Simulation summary

Compound; Symmetry; Case; observed; Functional; Remark; Result
orthorhombic CdFe₂O₄ (cadmium ferrite); Imma, #74; on the lattice of MgFe2O4; -; HSE06; -; net moment 0.00 μB/atom
orthorhombic Ga₂AlSb₂P; Imm2, #44; -; -; PET-MAD-S 1.6 (machine-learned potential); -; bulk modulus 59 GPa
orthorhombic Mn₄Fe₂InGa; Pmmm, #47; on the lattice of Mn4Fe2AlGa; -; PBEsol+DMFT; -; "largest lasting moment of a d shell in the paramagnet 2.105 μB; largest instantaneous moment of a d shell 2.736 μB"
trigonal NbMo₂SiC₄; P3m1, #156; P3m1 order with 20% unlike pairs; -; AM05; -; density of states within about 0.4 eV of the Fermi level 0.486 states/eV per atom
rhombohedral V₂Ta₃Mo₂C₇; R3m, #160; -; -; SevenNet-l3i5 (machine-learned potential); without LO-TO splitting; top optical phonon 683 cm-1
rock salt gallium(III) arsenide; -; -; GaAs (F-43m): formation enthalpy -71 kJ/mol, or -0.368 eV/atom (298 K); PET-OMAD-S (machine-learned potential); -; energy of formation -0.05 eV/atom
orthorhombic distrontium silicide; Pnma, #62; -; -; MS2; -; hole mass (harmonic mean over directions) 0.387 m_e
rhombohedral BaP₂HfO₆; R-3, #148; -; -; r²SCAN; -; elastic Debye temperature 373.9 K
tetragonal BeCN₂; I-42d, #122; +1.5% biaxial strain in the (001) plane; -; HSE06+BSE; -; "binding energy of the lowest direct exciton 1.108 eV; energy of the lowest bright exciton 5.009 eV; refractive index at 589 nm with excitons 1.967"
cubic Sc₃Sn; Pm-3m, #221; -; -; GGA-PBEsol; -; "elastic constant C44 43.44 GPa; Poisson's ratio (Hill average) 0.296; longitudinal speed of sound in a polycrystal 4.880 km/s; transverse speed of sound in a polycrystal 2.627 km/s; elastic Debye temperature 312.1 K"
monoclinic BaScLiTe₃; P2₁/m, #11; -; -; PET-MAD-S 1.6+D3(BJ) (machine-learned potential); -; "shear modulus (Hill average) 21.03 GPa; Young's modulus (Hill average) 52.76 GPa; Poisson's ratio (Hill average) 0.254; longitudinal speed of sound in a polycrystal 3.538 km/s; transverse speed of sound in a polycrystal 2.031 km/s; elastic Debye temperature 213.7 K"
monoclinic Mg₂CdZnTe₄; Cm, #8; -; -; GGA-PBEsol; -; volume 32.0 Å³/atom
SnSi7; P-4m2; -; -; vdW-DF-cx; -; volume 22.2 Å³/atom
tetragonal SrPdNiBiSb; P4/nmm, #129; -; -; SG4; -; density of states within about 0.2 eV of the Fermi level 0.536 states/eV per atom
4H-silicon carbide; P6₃mc, #186; +4.5% shear strain between [1-100] and [11-20]; unstrained SiC (4H, P63mc): band gap 3.2 eV (300 K); TASK; -; calculated band gap 2.54 eV
monoclinic NiZn₁₃; C2/m, #12; -; -; LDA; -; volume 12.8 Å³/atom